DFT results

When one Mg atom on free-standing pristine monolayer GaS is calculated with RPBE on r²SCAN+rVV10 geometries (remark: the same calculation in r2SCAN+rVV10 missed its lab check), the binding energy at the most stable site, relative to the free atom (positive = bound) is -0.05 eV and the ΔETS for atom permeation, referenced to the gas-phase atom is 2.20 eV. When single Re atom on suspended graphene with one C vacancy and N substituted at all 3 rim sites is calculated with RPBE on r²SCAN+rVV10 geometries (remark: the same calculation in r2SCAN+rVV10 missed its lab check; a second code binds it more weakly; a lower state that displaces an atom of the sheet isn't counted), the binding energy at the most stable site, relative to the free atom (positive = bound) is 3.60 eV. When Zn adatom on free-standing O-doped 1H-TaS₂ monolayer (one upper-face S replaced by O) is calculated with RPBE on rev-vdW-DF2 geometries (remark: the same calculation in r2SCAN+rVV10 missed its lab check), the binding energy at the most stable site, relative to the free atom (positive = bound) is 0.35 eV, the ΔETS for atom permeation, referenced to the gas-phase atom is 2.93 eV, the energy at the most stable site relative to an adatom on the pristine sheet is -0.09 eV and the transition-state energy for passing through the sheet, relative to an adatom on the pristine sheet is 3.19 eV. When K adatom on a free-standing 1T-PtSe₂ monolayer with a nearest-neighbour Se divacancy across the layer, one vacancy in the top and one in the bottom face is calculated with HSE06+rVV10 on r²SCAN+rVV10 geometries (remark: the same calculation in r2SCAN+rVV10 missed its lab check), the binding energy at the most stable site, relative to the free atom (positive = bound) is 3.21 eV, the ΔETS for atom permeation, referenced to the gas-phase atom is -0.80 eV, the energy at the most stable site relative to an adatom on the pristine sheet is -1.28 eV and the transition-state energy for passing through the sheet, relative to an adatom on the pristine sheet is 1.13 eV. When one Zn atom on free-standing graphene with a divacancy whose 4 rim atoms are each terminated by one H is calculated with r²SCAN+rVV10 (remark: this method missed its lab check), the binding energy at the most stable site, relative to the free atom (positive = bound) is 0.18 eV, the ΔETS for atom permeation, referenced to the gas-phase atom is 2.36 eV, the energy relative to bulk Zn at its deepest site is 1.51 eV, the energy relative to bulk Zn at the transition state for passing through is 4.04 eV, the energy at the most stable site relative to an adatom on the pristine sheet is -0.03 eV and the transition-state energy for passing through the sheet, relative to an adatom on the pristine sheet is 2.50 eV. When interstitial C paired with interstitial O in copper (space group Fm3̄m) (supercell size: 108 sites) is calculated with RPBE on rescaled r²SCAN geometries (remark: not checked against measurements), the Eb of the most stable configuration found (Eb > 0 for attraction) is 0.114 eV. We ran rev-vdW-DF2 on r²SCAN+rVV10 geometries on Hf adatom on a free-standing 1T-PtS₂ monolayer with a nearest-neighbour S divacancy across the layer, one vacancy in the top and one in the bottom face (remark: the same calculation in r2SCAN+rVV10 missed its lab check; the empty opening is metastable; a lower state that displaces an atom of the sheet isn't counted; a site away from the opening is lower) and found that its binding energy at the most stable site, relative to the free atom (positive = bound) is 8.00 eV and its energy at the most stable site relative to an adatom on the pristine sheet is -2.48 eV. We ran RPBE on r²SCAN+rVV10 geometries on free-standing monolayer 1H-MoS₂ with a 21.8°, Mo-Mo-bonded 5-7 tilt boundary and one adsorbed Cs atom (remark: the same calculation in r2SCAN+rVV10 missed its lab check) and found that its binding energy at the most stable site, relative to the free atom (positive = bound) is 2.73 eV, its ΔETS for atom permeation, referenced to the gas-phase atom is 6.14 eV, its energy at the most stable site relative to an adatom on the pristine sheet is -1.35 eV and its transition-state energy for passing through the sheet, relative to an adatom on the pristine sheet is 7.52 eV. We ran HSE06+rVV10 on r²SCAN+rVV10 geometries on one Bi atom on free-standing monolayer 1H-MoSe2 with a vacancy of one Mo and all its six Se neighbours (remark: the same calculation in r2SCAN+rVV10 missed its lab check; the empty opening is metastable) and found that its binding energy at the most stable site, relative to the free atom (positive = bound) is 5.87 eV and its energy at the most stable site relative to an adatom on the pristine sheet is -5.47 eV. When single Sc atom on freestanding h-BN monolayer with a 21.8° tilt grain boundary of pentagon-heptagon (5-7) pairs containing B-B bonds is calculated with HSE06+rVV10 on r²SCAN+rVV10 geometries (remark: the same calculation in r2SCAN+rVV10 missed its lab check), the binding energy at the most stable site, relative to the free atom (positive = bound) is 1.34 eV, the ΔETS for atom permeation, referenced to the gas-phase atom is 2.12 eV, the energy at the most stable site relative to an adatom on the pristine sheet is -1.05 eV and the transition-state energy for passing through the sheet, relative to an adatom on the pristine sheet is 2.40 eV. We ran rev-vdW-DF2 on one Y atom on free-standing monolayer 1H-TaS2 with one Ta vacancy (remark: the same calculation in r2SCAN+rVV10 missed its lab check) and found that its binding energy at the most stable site, relative to the free atom (positive = bound) is 9.75 eV, its ΔETS for atom permeation, referenced to the gas-phase atom is -7.91 eV, its energy relative to bulk Y at its deepest site is -5.52 eV, its energy relative to bulk Y at the transition state for passing through is -3.68 eV, its energy at the most stable site relative to an adatom on the pristine sheet is -3.09 eV and its transition-state energy for passing through the sheet, relative to an adatom on the pristine sheet is -1.25 eV. We ran HSE06+rVV10 on r²SCAN+rVV10 geometries on W/1H-MoS₂ free-standing monolayer with one S2 double vacancy, both S atoms of a column removed (one W atom) (remark: the same calculation in r2SCAN+rVV10 missed its lab check) and found that its binding energy at the most stable site, relative to the free atom (positive = bound) is 5.42 eV, its ΔETS for atom permeation, referenced to the gas-phase atom is -2.66 eV, its energy at the most stable site relative to an adatom on the pristine sheet is -3.58 eV and its transition-state energy for passing through the sheet, relative to an adatom on the pristine sheet is -0.82 eV. When the Cu-Cu pair (Cu on Al's site) in Al (space group Fm-3m) (108-site supercell, 2.89 Å apart, on lattice sites 2.82 Å apart, sharing 4 host neighbours) is calculated with RPBE on rescaled r²SCAN geometries (remark: the same calculation in r2SCAN missed its lab check on indium's pairs in Cu and Ag; takes r2SCAN's k-mesh correction, which is too large for this functional; may not be converged with the k-mesh), the binding energy (positive for attraction) is 0.067 eV. We ran RPBE on r²SCAN+rVV10 geometries on one Ir atom on free-standing pristine monolayer h-BN, at 2% biaxial tension (remark: the same calculation in r2SCAN+rVV10 missed its lab check) and found that its binding energy at the most stable site, relative to the free atom (positive = bound) is 0.36 eV and its ΔETS for atom permeation, referenced to the gas-phase atom is 3.73 eV. When Ta adatom on a free-standing 1T-ZrS₂ monolayer with a nearest-neighbour S divacancy across the layer, one vacancy in the top and one in the bottom face is calculated with r²SCAN+rVV10 (remark: this method missed its lab check; includes a lasting relaxation of the sheet; the empty opening is metastable; a lower state that displaces an atom of the sheet isn't counted), the binding energy at the most stable site, relative to the free atom (positive = bound) is 6.18 eV, the energy relative to bulk Ta at its deepest site is 2.13 eV and the energy at the most stable site relative to an adatom on the pristine sheet is -0.40 eV. We ran r²SCAN+rVV10 on Pt adatom on freestanding h-BN (monolayer) with a four-atom pore, made by removing one N and its three neighbours, with all 6 rim atoms replaced by O (remark: this method missed its lab check) and found that its binding energy at the most stable site, relative to the free atom (positive = bound) is 1.04 eV, its ΔETS for atom permeation, referenced to the gas-phase atom is -0.38 eV, its energy relative to bulk Pt at its deepest site is 5.07 eV, its energy relative to bulk Pt at the transition state for passing through is 5.73 eV, its energy at the most stable site relative to an adatom on the pristine sheet is 0.67 eV and its transition-state energy for passing through the sheet, relative to an adatom on the pristine sheet is 1.33 eV.